Within DFT (PBEsol), a B1-MgO/B1-BeO (110) superlattice (5 and 1 cation planes in turn, stress-free, space group Pm, pseudocubic axes a ≤ b, single domain at 0 K and fixed strain) (remark: not checked against measurements; r2SCAN+rVV10 misses the rise in permittivity seen in real (Be,Mg)O films) is found to have a mean static relative permittivity of 9.84, an out-of-plane static dielectric constant of 9.18, a static κ along the a axis of 9.54, a b-axis static dielectric constant of 9.54 and an ε_c(0) of 10.5.